Computed values

* SiH$_3$Cl(ads) → SiH$_2$Cl(ads) + H(ads) on WSi$_2$(112) (tetragonal, Si termination, W precoverage 18.5 nm⁻²), 1.24 nm² cell: RPBE//rev-vdW-DF2 (remark: an adsorbed state may be short-lived; the surface itself rearranges; the layer rearranges into a higher form than its reference, and a lower one may exist; the layer is metastable; only an estimate, as no saddle converged; a reactant or product has no intact minimum) reverse activation barrier from the separately adsorbed products 1.36 eV
* dissociation step H$_2$(a) → 2 H(a) over Mo(321) with an adlayer of 1.8 C$_6$H$_6$ per nm², 1.67 nm² cell: r²SCAN+rVV10//rev-vdW-DF2 (remark: the same calculation in rev-vdW-DF2 missed its lab check on clean surfaces' barriers) reverse activation barrier from the separately adsorbed products 1.25 eV, apparent activation energy relative to the gas-phase reactant -0.41 eV
* BH$_3$* + F* → BH$_2$* + HF* over Ru(0001) at an F precoverage of 11.8 per nm², 1.02 nm² cell: RPBE//rev-vdW-DF2 (remark: an adsorbed state may be short-lived; only an estimate, as no saddle converged) reverse activation barrier from the separately adsorbed products 2.88 eV
* the reaction Si2H6* → SiH3SiH2* + H* on Co/Si-terminated CoSi(100) precovered with 8.5 Cl per nm², 1.17 nm² cell: RPBE//rev-vdW-DF2 (remark: the surface itself rearranges; the layer rearranges into a higher form than its reference, and a lower one may exist) reverse activation barrier from the separately adsorbed products 0.14 eV
* the reaction SiH3CH3* → CH3* + SiH3* on Si-terminated tetragonal MoSi2(112) precovered with 8.1 Cl per nm², 1.24 nm² cell: optB88-vdW//rev-vdW-DF2 (remark: the same calculation in rev-vdW-DF2 missed its lab check on clean surfaces' barriers; the surface itself rearranges; the layer rearranges into a higher form than its reference, and a lower one may exist; the layer has a lower arrangement that the search missed; may include a further rebuilding of the surface) reverse activation barrier from the separately adsorbed products 1.79 eV